{"compound": "Zn5AuCu2", "space_group": "No. 139", "method": "DFT-r2SCAN", "remark": "doubtful", "ρ(300 K) [μΩ·cm]": 5.4}
{"compound": "Hf3ZrCN2", "space_group": "No. 107", "method": "DFT-PBEsol", "ρ(300 K) [μΩ·cm]": 31.9}
{"compound": "ZrTaSi", "space_group": "Fmmm", "method": "DFT-r2SCAN", "ρ(300 K) [μΩ·cm]": 27.1}
{"compound": "HfAg2In", "space_group": "No. 216", "method": "DFT-PBEsol", "ρ(300 K) [μΩ·cm]": 33.9}
{"compound": "Pt2CdZn", "space_group": "Pmmm", "method": "DFT-r2SCAN", "ρ(300 K) [μΩ·cm]": 3.7}
{"compound": "LaScSe2", "space_group": "No. 166", "method": "DFT-PBEsol", "ρ(300 K) [μΩ·cm]": 24.2}
{"compound": "LaNi4Al", "space_group": "No. 65", "method": "DFT-PBEsol", "ρ(300 K) [μΩ·cm]": 18.3}
{"compound": "TiVAl2", "space_group": "No. 123", "method": "DFT-PBEsol", "ρ(300 K) [μΩ·cm]": 19.7}
{"compound": "Zr6PtZn", "space_group": "Pm-3", "method": "DFT-r2SCAN", "remark": "doubtful", "ρ(300 K) [μΩ·cm]": 112.3}
{"compound": "ScNiCuZn", "space_group": "No. 216", "method": "DFT-PBEsol", "ρ(300 K) [μΩ·cm]": 22.2}
{"compound": "HfIn2", "space_group": "No. 123", "method": "DFT-PBEsol", "remark": "doubtful: two programs disagree under PBEsol", "ρ(300 K) [μΩ·cm]": 16.4}
{"compound": "ZrWGe2Si2", "space_group": "No. 12", "method": "DFT-PBEsol", "ρ(300 K) [μΩ·cm]": 16.1}
{"compound": "LaPd2Cd", "space_group": "No. 166", "method": "DFT-PBEsol", "ρ(300 K) [μΩ·cm]": 22.2}
{"compound": "TaHfMoRh", "space_group": "No. 99", "method": "DFT-PBEsol", "ρ(300 K) [μΩ·cm]": 18.0}
{"compound": "Mg6SnAl", "space_group": "No. 123", "method": "DFT-PBEsol", "ρ(300 K) [μΩ·cm]": 7.6}
{"compound": "CoNiAl2", "space_group": "No. 8", "method": "DFT-r2SCAN", "ρ(300 K) [μΩ·cm]": 15.4}
{"compound": "WMoC2", "space_group": "No. 174", "method": "DFT-PBEsol", "ρ(300 K) [μΩ·cm]": 21.9}
{"compound": "AuCu3", "space_group": "No. 194", "system": "constrained to the PdCu3 lattice", "method": "DFT-r2SCAN", "ρ(300 K) [μΩ·cm]": 3.1, "experimental value": "unstrained AuCu3 (ordered L1_2, Pm-3m): resistivity 2.9 μΩ cm (298 K, phonon part only, residual resistivity subtracted)"}
{"compound": "Zr4AlC2Sb", "space_group": "No. 187", "method": "DFT-PBEsol", "ρ(300 K) [μΩ·cm]": 28.2}
{"compound": "Ni2CuIn", "space_group": "No. 139", "method": "DFT-PBEsol", "ρ(300 K) [μΩ·cm]": 4.4}
{"compound": "Mg2AuAg", "space_group": "No. 225", "method": "DFT-PBEsol", "ρ(300 K) [μΩ·cm]": 4.6}
{"compound": "ZrRh", "space_group": "No. 62", "method": "DFT-r2SCAN", "ρ(300 K) [μΩ·cm]": 31.3}
{"compound": "NbTaC", "space_group": "No. 11", "method": "DFT-r2SCAN", "ρ(300 K) [μΩ·cm]": 18.1}
{"compound": "Hf2Zr2CN3", "space_group": "No. 99", "method": "DFT-r2SCAN", "ρ(300 K) [μΩ·cm]": 19.8}
{"compound": "TiTaNbMo3", "space_group": "No. 35", "method": "DFT-r2SCAN", "ρ(300 K) [μΩ·cm]": 15.2}
{"compound": "TiPtIn", "space_group": "P63/mmc", "method": "DFT-PBEsol", "ρ(300 K) [μΩ·cm]": 34.2}
{"compound": "TaW", "space_group": "No. 35", "method": "DFT-r2SCAN", "ρ(300 K) [μΩ·cm]": 9.3}
{"compound": "SrPd2Si2", "space_group": "No. 139", "method": "DFT-r2SCAN", "ρ(300 K) [μΩ·cm]": 23.3}
{"compound": "Zr4PtGe", "space_group": "I422", "method": "DFT-r2SCAN", "ρ(300 K) [μΩ·cm]": 93.2}
{"compound": "Ta2V2W3", "space_group": "R-3m", "method": "DFT-PBEsol", "ρ(300 K) [μΩ·cm]": 10.3}
{"compound": "YCu2Al", "space_group": "No. 166", "method": "DFT-r2SCAN", "ρ(300 K) [μΩ·cm]": 12.8}
{"compound": "alpha-Ta", "method": "DFT-PBEsol", "ρ(300 K) [μΩ·cm]": 12.6, "experimental value": "resistivity 12.4 μΩ cm (bcc, 293 K)"}